DFT results

DFT-HSE06 predicts that Zr-site Ta in HfO4Zr in P21, monoclinic (an ordered alloy, with the pure elements as reservoirs) (remark: a hybrid suits this metal reservoir poorly; not checked against measurements) has a defect formation energy at the valence band maximum (q = -3) of 18.87 eV.
DFT-r2SCAN predicts that N-site Fe in NW in Pm-3m, cubic (remark: not checked against measurements) has a Fe impurity formation energy, referenced to bulk Fe and N2 of 2.53 eV.
PBEsol (partly with r2SCAN force constants) + T-matrix and Boltzmann transport predicts that In-site Zn in cubic In2O3 (C2-symmetric In site, neutral, 1 unpaired electron, 1e20 defects/cm³) (remark: the same calculation in r2SCAN missed its lab check; leaves out scattering by the defect's spin or reorientation; the change in the bonds probably reaches beyond the atoms calculated; sensitive to a small gap between the defect's levels) has a mean defect scattering rate of 0.5 THz phonons of 0.038 ns⁻¹, a mean defect scattering rate of 1 THz phonons of 0.53 ns⁻¹, a mean defect scattering rate of 1.5 THz phonons of 2.4 ns⁻¹, a mean defect scattering rate of 2 THz phonons of 7.3 ns⁻¹, a mean defect scattering rate of 3 THz phonons of 33 ns⁻¹ and a mean defect scattering rate of 4 THz phonons of 37 ns⁻¹.
ωB97M-V//ωB97X-D3(BJ) predicts that the reactant complex of the gas-phase protolysis MoH2Cp2 + CH3CH(CH3)OH → MoH(CH3CH(CH3)O)Cp2 + H2 (singlet) (remark: not checked against measurements) has a ΔH_298 with respect to the isolated reactants of -31.9 kJ/mol.
LAK with a full core hole on r2SCAN geometries predicts that an O atom (neighbours Ga at 1.90 Å (which has 4 O), In at 2.18 Å (5 O), In at 2.27 Å (6 O), In at 2.27 Å (5 O)) in melt-quenched amorphous InGaZnO4 (quench rate 3 K/ps) (defect-free, quenched sample 3, 1 eV broadening, energy scale calibrated to ZnO's measured peak) (remark: not checked against measurements; a learned potential made the glass) has a maximum cross-section σ_max of the 1st of 3 O K-edge absorption peaks of 1.23 Mb, an absolute height of the 2nd of 3 peaks in the oxygen K-edge absorption spectrum of 0.73 Mb and a σ_peak (O K-edge XAS, peak 3 of 3) of 0.39 Mb.
PBEsol ΔSCF on r2SCAN+rVV10 geometries predicts that a surface Si atom (bonded to 4 O, and to N of the adsorbate; 3.1 Å below the adsorbate-free surface's top heavy atom) beside intact adsorbed BuNH2 on amorphous SiO2 with 4.1 F atoms/nm² (coverage 0.69 per nm²) (remark: its lab check passed, but had no case like this; one small patch, and a learned potential made the glass; the surface is metastable, as it has a lower form) has a Si 2p3/2 binding energy (referenced to the vacuum level of the adsorbate-free surface, calibrated to one measured line) of 109.03 eV and a Si 2p3/2 chemical shift referenced to the substrate's own Si 2p3/2 line of -0.22 eV.
r2SCAN+rVV10//rev-vdW-DF2 predicts that the bond-breaking step CH3OH* → CH3O* + hydrogen adatom on molybdenum (110) with a preadsorbed CO density of 7.1 nm⁻² (1.12 nm² cell) (remark: the same calculation in rev-vdW-DF2 missed its lab check on clean surfaces' barriers; the barrier may be too high, as the path starts above the reactants' lowest state; any barrier to entering the layer is left out) has a transition-state energy relative to the gas-phase reactant of -0.72 eV.
RPBE on rescaled r2SCAN geometries gives an extra N atom in amorphous W36Si14N50 (in one cell, at the highest saddle of the easiest endless path, with nearby atoms W 1.78, W 1.95, W 2.42 Å away, without zero-point energy) (remark: not checked against measurements; an unconverged hop may be higher; exchange with the host's own atoms wasn't searched, and may be easier; for H in metallic glasses such barriers are mostly above the measured ones; a learned potential made the glass) a permeation activation energy EP per atom with respect to N2 gas of 2.49 eV and an energy barrier to diffusion E_diff of 3.71 eV.
DFT-PBEsol gives the [010] step on the (100) surface of W in Im-3m, cubic (unreconstructed, one layer high, from the vicinal (901) surface with terraces 14.2 Å wide) a drop in ledge energy per repeat length on geometry optimization of 94 meV, a broken-bond count per step-edge repeat length (terrace contribution subtracted, neighbour cut-off 3.28 Å) of 1, a step-edge repeat length of 3.16 Å and a h_step of 1.58 Å.
HSE06 ΔSCF on r2SCAN+rVV10 geometries predicts that an N atom (in C16H41N4Ta; bonded to H, 2 C and Ta; donating an H bond to O) of reacted Ta(NtBu)(NEt2)3 (turned into C16H41N4Ta (with H2 from the slab, on O)) on a-Al2O3 functionalized with OH at 7.2 groups/nm² (coverage 0.45 per nm²) (remark: not checked against measurements; one small patch, and a learned potential made the glass; the surface is metastable, as it has a lower form; other products may be lower) has a N 1s CLS vs. N bonded to 2 C and Ta in the free Ta(NtBu)(NEt2)3 molecule of 1.46 eV.
HSE06-D3(BJ)//r2SCAN+rVV10 gives the reaction O-H* + Zr(NEt2)4 → O-Zr(NEt2)3* + HNEt2 (first ligand exchange) on monoclinic ZrO2(-111) bearing 4.5 bridging OH per nm² (hydroxylated) (1.33 nm² cell) (remark: not checked against measurements) an energy of reaction ΔEr (reactants and products both separated) of -3.22 eV, a final-state energy with the by-product desorbed, referenced to the isolated reactants (best site found) of -3.32 eV and a ΔE (separated reactants → adsorbed products, before desorption) of -3.05 eV.
HSE06 on r2SCAN geometries predicts that an O atom (bonded to 1 Ga and 3 Zn; 3.96 Å from the defect) at an O vacancy holding one H (charge +1; as H on metal; the missing O was bonded to 1 Ga and 3 Zn; nearest metals Ga at 1.7 Å, Zn at 2.0 Å, Zn at 2.1 Å, Zn at 2.6 Å and Zn at 3.4 Å) in amorphous In-Ga-Zn oxide (In:Ga:Zn = 1:3:6) (remark: such values missed their lab check; a learned potential made the glass; the sign means little, as η is near 1) has a ¹⁷O NMR quadrupolar coupling parameter C_Q of -2.84 MHz.
DFT-r2SCAN gives the AlN(110) surface in F-43m, cubic (18.5 Å slab, relaxed in the 1×1 cell, cut between atomic planes 1.54 Å apart, with Al and N outermost on both sides, for the N atom 1.52 Å below the outermost atom) an outward displacement from the ideal bulk position of 0.01 Å, a lateral atomic relaxation from the bulk-truncated position of 0.01 Å, a Bader effective charge Q of -2.41 e and a nearest N–Al separation of 1.86 Å.
DFT-HSE06 gives interstitial C near the interface of SiO2 on Si3N4 (1.3 Å into the amorphous SiO2 from interface 2, bonded to 1 N + 1 O + 1 Si at charge +2, bonded to 1 O + 2 Si at charge -2) (remark: one site in one model; the defect moves or rebonds away from this site; its depth differs with its charge; this method missed its lab check) an effective correlation energy U (negative for negative-U behavior), charge state +1 of -1.09 eV and an effective correlation energy U (negative for negative-U behavior), charge state 0 of 3.27 eV.
DFT (LDA) gives perovskite SrHfO3 with 2 substitutional Nd_Sr and 1 V_Sr in 8 formula units (lowest arrangement found, stress-free, space group Pm, pseudocubic axes a ≤ b ≤ c, single domain at 0 K and fixed strain) (remark: not checked against measurements) a large-signal εr (E ∥ a, ±1 MV/cm) of 26.3, a dielectric polarisation induced along a by a 1 MV cm⁻¹ field in the lower-permittivity sense of 2.23 μC cm⁻², a dielectric energy density under 1 MV/cm applied in the less polarizable sense along a of 1.11 J/cm³, an induced polarization along the a axis at 1 MV/cm for the softer field polarity of 2.26 μC cm⁻² and a dielectric energy density under 1 MV/cm applied in the more polarizable sense along a of 1.12 J/cm³.
r2SCAN+rVV10 predicts that a surface O atom (bonded to O and 3 Hf; 2.8 Å below the adsorbate-free surface's top heavy atom) beside reacted F2 (split into 2 × F (on Hf)) on F-terminated monoclinic HfO2(001) (7.6 bridging F/nm²) (coverage 0.95 per nm²) (remark: one of several forms of this termination; the surface is metastable, as it has a lower form; other products may be lower) has a r(O-O) of 1.47 Å, a minimum bond distance r_min(O–Hf) of 2.20 Å and a maximum O–Hf bond length of 2.26 Å.
r2SCAN+rVV10//rev-vdW-DF2 predicts that the reaction Al(N(CH3)2)3* → Al(N(CH3)2)2* + N(CH3)2* on Al-terminated RuAl(100) precovered with 1.9 acac per nm² (1.61 nm² cell, acac: acetylacetonate) (remark: the same calculation in rev-vdW-DF2 missed its lab check on clean surfaces' barriers; the barrier may be far too high, as the path may not begin at the reactant's lowest pose; the layer rearranges into a higher form than its reference, and a lower one may exist) has a forward activation barrier from the adsorbed reactant of 1.20 eV, a transition-state energy relative to the gas-phase reactant of -1.87 eV and a change in apparent activation energy relative to the clean surface, both measured from the gas phase of 0.31 eV.
RPBE//rev-vdW-DF2 gives the reaction MoHCp2* → MoH(Cp)* + (Cp)* on Mo/Si-terminated tetragonal MoSi2(110) a forward activation barrier from the adsorbed reactant of 0.46 eV.
optB88-vdW//rev-vdW-DF2 gives Zr(CH3)2* + H* → Zr(CH3)* + CH4* at the Si-terminated (021) facet of ZrSi2, Miller indices referred to axes c < a < b (remark: this method puts whole depositions too far uphill) a reaction energy E_rxn, non-interacting separate adsorbates of 0.03 eV.
r2SCAN ΔSCF on r2SCAN+rVV10 geometries predicts that a Ti atom (in Cl3Ti; bonded to 3 Cl, and to 2 O of the surface) of the adsorbed product of the step O-H* + TiCl4 → O-TiCl3* + HCl on hydroxylated rutile-phase SnO2(110) with 4.7 on-top OH and 4.7 bridging OH per square nanometre (coverage 0.78 per nm²) (remark: its lab check passed, but had no case like this; its calibration, in a metal, may not carry over; the product may have lower forms; less sure for a transition metal in a compound) has a Ti 2p3/2 binding energy (referenced to the vacuum level of the adsorbate-free surface, calibrated to one measured line) of 462.80 eV.
HSE06 on r2SCAN geometries gives an H atom (neighbours Zn at 1.63 Å (which has 3 O), Zn at 1.82 Å (3 O); nearest O at 2.77 and 2.79 Å) at an O vacancy holding one H (charge 0; as H on metal; the missing O was bonded to 1 In and 2 Zn; nearest metals Zn at 1.7 Å, Zn at 2.0 Å, In at 2.3 Å, Zn at 3.0 Å and Zn at 3.1 Å) in amorphous In-Ga-Zn-O (In:Ga:Zn = 1:1:2) (remark: a learned potential made the glass; this form is never the stable one in HSE06) a s contribution to the local spin moment in the PAW sphere of 0.009 electrons.
DFT-r2SCAN gives a pair of substitutional ruthenium (replacing copper) and interstitial nitrogen atoms in Al2Cu in I4/mcm, tetragonal (θ phase structure, 96-site supercell, 5.71 Å apart, sharing no host neighbours, N beside 4 Al) a nearest N–Al separation of 1.88 Å.
transition-state theory on RPBE gives an isolated W adatom on Al(111) under 3% biaxial tensile strain (remark: not checked against measurements; functionals disagree on its spin; the prefactor is assumed, and may be tenfold off) a surface-diffusion hop rate per path, lowest-barrier direction, 25 °C of 18 s⁻¹, a surface-diffusion hop rate per path, lowest-barrier direction, 100 °C of 4600 s⁻¹, a surface-diffusion hop rate per path, lowest-barrier direction, 250 °C of 2.9e+06 s⁻¹ and a surface-diffusion hop rate per path, lowest-barrier direction, 400 °C of 1.1e+08 s⁻¹.
DFT-r2SCAN predicts that a Ga atom (bonded to 4 O at 1.80 to 1.88 Å) (the lower in coupling of 2 such) in amorphous oxide of Ga and Zn in the atomic ratio 1:1 (defect-free, quenched sample 6) (remark: such values missed their lab check; a learned potential made the glass) has a C_Q (e²qQ/h) of ⁷¹Ga of -14.6 MHz and a quadrupolar asymmetry parameter ηQ of 0.81.
rev-vdW-DF2 gives AbC CaB-stacked HfSSe on HfSe2, with HfSSe ordered S-Hf-Se from the bottom (sites lettered from the bottom, anions in capitals, strained to a common lattice) (remark: not checked against measurements) a potential step ΔV (upper minus lower vacuum) of -37.4 mV.
r2SCAN-D4/SMD//B3LYP-D4 predicts that HCl-mediated Ge–O bond scission in the SiGe model cluster GeH(SiH3)2-OH in water (3 further explicit waters, etchant at 1 mol/L, its parts already together, associative path) (remark: this method missed its lab check) has a ΔG‡(25 °C, largest rise from reactants or any earlier minimum) of 17.6 kJ/mol and a decadic logarithm of the Eyring–Polanyi rate per bond in s⁻¹ at 25 °C with the pre-formed etchant complex at 1 mol dm⁻³ of 9.7.
r2SCAN+rVV10 predicts that the SiH2Cl2 adsorption complex on clean Ag(111) (coverage 0.87 per nm², intact) (remark: this method missed its lab check) has an energy of adsorption, negative when adsorption is favorable of -0.48 eV.
r2SCAN+rVV10 predicts that a wurtzite-structured Al0.67Sc0.33N(0001) thin film with ruthenium (0001) top and bottom electrodes shorted together (10 cation planes thick, ordered alloy with zigzag chains of the rarer cation, hcp Ru strained to fit the film, abrupt single-domain model, planes counted from the interface that the polarization points away from) (remark: not checked against measurements) has a g(EF) for cation layer 7 of 0.00032 per eV per cation, a g(EF) for cation layer 8 of 0.0012 per eV per cation, a g(EF) for cation layer 9 of 0.013 per eV per cation and a g(EF) for cation layer 10 of 0.050 per eV per cation.
r2SCAN+rVV10 predicts that 2H-MoTe2 (P63/mmc) with V on 2% of the Mo sites (2.6×10²⁰ cm⁻³) (bulk layered crystal, periodic array of neutral dopants, at the undoped r2SCAN+rVV10 lattice, site symmetry -6m2) (remark: not checked against measurements; the moment in the relaxation may come from a coarse k-mesh) has a magnetic moment per impurity atom of 0.57 μ_B.
r2SCAN on HSE06 geometries predicts that the vacancy–O complex (V_Ga–O_P) in GaP (charge -1, spin 1/2, about C1 symmetry, nucleus: Ga with 4 P at 2.36 to 2.41 Å, 5.58 Å from the atom with the most spin) (remark: the isotropic part lacks core polarization; in a test radical the isotropic part was over 25% off the all-electron value) has a gallium-69 contact hyperfine constant of 37.4 MHz and a ⁶⁹Ga anisotropic hyperfine parameter b (A∥ = a + 2b) of 8.62 MHz.
DFT-r2SCAN gives P21/c monoclinic HfO2 with cation-site Y (6.25%) and anion-site H (3.12%) (stress-free, one quasi-random Hf30Y2O62H2 cell) (remark: not checked against measurements) a mean electronic dielectric constant of 4.51.
optB88-vdW//rev-vdW-DF2 predicts that the reaction Al(CH3)* + H* → Al* + CH4* on Pt(111) (remark: the same calculation in rev-vdW-DF2 missed its lab check) has an activation barrier from reactants adsorbed at infinite separation of 1.50 eV.